HSE06 run on CaZn2AlSi, (100) film, about 12 Å thick ({100} on the underlying tetragonal axes), with Sr for the outermost Ca finished: average DOS within approximately ±0.2 eV of the Fermi level = 0.292 states/eV per atom
r²SCAN run on orthorhombic RuNi5(010) slab (space group Pmmn, no. 59), slab thickness = 3.7 Å finished: work function = 4.27 eV
HSE06 run on MgTiAuAg (space group F-43m) finished: calculated band gap E_g = 0.00 eV
PBEsol run on tetragonal TiPt2Cu (space group I4/mmm, no. 139) finished: average DOS within approximately ±0.4 eV of the Fermi level = 0.415 states/eV per atom, Hill shear modulus = 99.75 GPa, VRH-averaged elastic modulus E = 261.8 GPa, elastic constant C11 = 314.2 GPa, elastic constant C12 = 196.2 GPa, elastic constant C13 = 186.5 GPa
HSE06 run on distorted perovskite calcium hafnium sulfide(100) slab, slab thickness = 13.9 Å finished: IP = 6.78 eV
r²SCAN run on triclinic Cu4Ge2Te3Se3 (space group P1, no. 1) finished: Te–neighbour distance averaged over the 4 closest atoms = 2.602 angstrom
r²SCAN+SOC run on orthorhombic W2TiMoS8 (space group Pmm2, no. 25), neutral vacant sulfur site (VS) (next to 2 Ti and 1 W), 24-atom supercell, elemental reference states (remark: doubtful: it includes the strain energy of another functional's geometry) finished: defect formation energy = 2.00 eV
r²SCAN-L run on HgZnS2, (100) film, about 10 Å thick (on the ordered crystal's own axes), with Se for the outermost S finished: calculated minimum direct band gap = 1.461 eV
LDA run on ZrTiTe4 (space group P2/m) (remark: doubtful) finished: average DOS within approximately ±0.4 eV of the Fermi level = 0.454 states/eV per atom
PBEsol run on Ru3Co2Ni2 (space group Cm), (010) surface, 3.9 Å film finished: work function = 4.52 eV
optPBE-vdW run on monoclinic Au2HgSiSTe3 (space group Cm, no. 8) finished: formation energy from the elements = -0.07 eV atom⁻¹
optB88-vdW run on BaAg, thin (010)-oriented layer, about 10 Å thick, with gold in place of the outermost silver finished: work function = 1.59 eV
PBEsol run on rhombohedral In3GaTe4(11-20) slab (space group R-3m, no. 166), slab thickness = 6.4 Å finished: surface energy per unit area = 0.41 J m⁻²
HSE06+D3(BJ) run on HfZrSSe3 (space group P2/m), Cl substituting for Se (site 2 of 3), 1 in 12 (remark: doubtful) finished: total magnetic moment per cell = 0.250 Bohr magnetons, maximum local spin moment = 0.063 Bohr magnetons
LDA run on trigonal Ti2As (space group P31m, no. 157), neutral vacant arsenic site (VAs) (site 2 of 2), 54-atom supercell, As-rich conditions (remark: doubtful: it includes the strain energy of another functional's geometry) finished: defect formation energy = 3.90 eV
LDA run on tetragonal Zr3Al2 (space group P42/mnm, no. 136) finished: average DOS within approximately ±0.4 eV of the Fermi level = 1.050 states/eV per atom
PBEsol+DMFT run on Ca2RhZn3 (space group P63/mmc), (10-10) surface, 9.2 Å film finished: largest local d moment surviving at long times in the paramagnet = 0.031 Bohr magnetons, largest equal-time local magnetic moment of any d shell = 0.957 Bohr magnetons, quasiparticle mass enhancement factor m*/m_b = 1.019
r²SCAN run on cubic Cu7P (space group Fm-3m, no. 225), neutral vacant phosphorus site (VP), 32-atom supercell, Cu-rich conditions finished: defect formation energy = 0.98 eV
r²SCAN run on Ti2Ru3Ni2Al3 (space group P4mm), (110) surface, 4.3 Å film finished: surface energy per unit area = 2.25 J m⁻²
HSE12s run on tetragonal La2Rh2Pd4B (space group P4/mmm, no. 123) finished: average DOS within approximately ±0.4 eV of the Fermi level = 0.147 states/eV per atom
r²SCAN+SOC run on hexagonal Hf6RuIn2 (space group P-62m, no. 189), neutral ruthenium antisite on the hafnium site (RuHf) (13-fold site), 27-atom supercell, elemental reference states (remark: doubtful: it includes the strain energy of another functional's geometry) finished: defect formation energy = 0.46 eV
r²SCAN run on trigonal NiAuSnBi (space group P3m1, no. 156) finished: average DOS within approximately ±0.2 eV of the Fermi level = 0.452 states/eV per atom, mean Fermi velocity ⟨v_F⟩ = 7.697 10⁵ m/s
PBEsol run on L12 Pt3Ag (space group Pm-3m, no. 221), zinc at the platinum position (ZnPt), 1-in-24 replacement finished: average DOS within approximately ±0.4 eV of the Fermi level = 0.861 states/eV per atom
PBEsol run on tetragonal Ag3Ga2AlSe6 (space group I-4, no. 82) finished: Hill shear modulus = 18.31 GPa, VRH-averaged elastic modulus E = 49.94 GPa, elastic constant C11 = 79.60 GPa, elastic constant C12 = 54.12 GPa
HSE06+D3(BJ) run on triclinic In2Ga2SSe3 (space group P1, no. 1), neutral vacant gallium site (VGa) (site 3 of 4), supercell of 32 atoms finished: calculated largest energy gap near the Fermi level = 1.457 eV, calculated occupied-unoccupied gap = 0.000 eV
HSE06 run on cubic MgPdAuZn (space group F-43m, no. 216) finished: average DOS within approximately ±0.2 eV of the Fermi level = 0.265 states/eV per atom, mean Fermi velocity ⟨v_F⟩ = 13.24 10⁵ m/s
r²SCAN run on trigonal Co5Pd3(11-20) slab (space group P3m1, no. 156), slab thickness = 5.2 Å finished: surface energy per unit area = 1.94 J m⁻²
HSE06 run on monoclinic MgPbSe2(100) slab (space group C2/m, no. 12), slab thickness = 10.1 Å finished: surface energy per unit area = 0.65 J m⁻²
PET-OMAD-S (machine-learned potential) run on rhombohedral Pt6Ga8Ge (space group R-3, no. 148) finished: elastic constant C44 = 40.51 GPa, Poisson's ratio from the Hill-averaged bulk and shear moduli = 0.370, longitudinal sound velocity v_l (polycrystalline) = 3.993 km/s, S-wave velocity of the polycrystalline material = 1.816 km/s, Debye temperature from elastic constants = 240.1 K
SevenNet-0 (machine-learned potential) run on orthorhombic UAu2Al2 (space group Cmme, no. 67) (remark: not the ground state) finished: elastic constant C44 = 35.20 GPa, Poisson's ratio from the Hill-averaged bulk and shear moduli = 0.394, longitudinal sound velocity v_l (polycrystalline) = 3.554 km/s, S-wave velocity of the polycrystalline material = 1.484 km/s, Debye temperature from elastic constants = 184.3 K
HSE06 run on FeSi-type PtAl, gold at the platinum position (AuPt), 1-in-32 replacement finished: average DOS within approximately ±0.4 eV of the Fermi level = 0.126 states/eV per atom
r²SCAN run on tetragonal Ag7Cu3(110) slab (space group P4mm, no. 99), slab thickness = 4.0 Å finished: calculated band gap E_g = 0.00 eV